Computed values

PET-OMat-S (machine-learned potential) gives Ag3Cu3Sn2 [Pmmm] (remark: without LO-TO splitting) a highest Γ-point phonon frequency of 158 cm-1.

hybrid DFT (HSE06) gives MgRuIn [Amm2] a density of states within about 0.2 eV of the Fermi energy of 0.292 states/eV per atom.